DFT results

1. Ni at the Mo Σ3 (112) symmetric tilt GB with [11̄0] tilt axis (bcc), Mo substitutional site, 1.4 Å off the boundary plane, 1 solute/0.73 nm²: r2SCAN (remark: this method missed its lab check) ΔE_seg (bulk Mo substitutional reference, negative = exothermic segregation) -0.43 eV